| Compound | System | Functional | Remark | +2/+1 CTL referenced to the VBM of amorphous ZrO<sub>2</sub> [eV] |
|---|---|---|---|---|
| oxygen vacancy (V_O) close to the interface between amorphous ZrO<sub>2</sub> and amorphous Al<sub>2</sub>O<sub>3</sub> | layer: amorphous ZrO<sub>2</sub>, distance from interface 1: 5.4 Å, bonded atoms: 3 Zr | HISS | one site in one model; a metastable level in HSE06; the glass itself may hold the carrier; a lower structure may be missing; the same calculation in HSE06 missed its lab check | 4.86 |